Q: What does r²SCAN give for monoclinic Sc$_2$RuGe$_2$ (C2/m, monoclinic)?
A: The ρλ product along the least favorable axis is 49.4 ×10⁻¹⁶ Ω m².

Q: What does r²SCAN give for trigonal TaMoCo$_4$ (P-3m1, trigonal)?
A: The magnitude of the Mo spin magnetic moment with spin-orbit coupling is 0.33 μB and the net spin moment μ$_S$ from a spin-orbit calculation is 7.17 μB per formula unit.